Computed values

According to r2SCAN, interstitial O in amorphous InGaZnO4 of low density (4.75 g/cm³) (at a site where it rests at charge 0 as a peroxide ion, with O bonded to Ga at 1.89 Å, In at 2.15 Å, and O bonded to Zn at 2.05 Å, In at 2.22 Å) (remark: a learned potential made the glass; not checked against measurements, and a related check on crystals missed; the RPA puts such levels lower in energy; one site in one model; includes a lasting rearrangement of the glass) has a transition level below conduction band (0/-2) of 1.16 eV.